First-principles data

Within DFT-r2SCAN, Mg₂Zr₂N (space group #164) is found to have a V/N of 19.0 Å³ per atom.

Fm-3m Co2FeAl(111) on P-3m1 MgI2(0001) was studied in r2SCAN+rVV10 with HSE06 band edges (remark: this method failed a lab check: a barrier's change between two metals on one substrate), where its Schottky barrier Φn equals 0.789 eV and its Schottky barrier Φp equals 3.35 eV.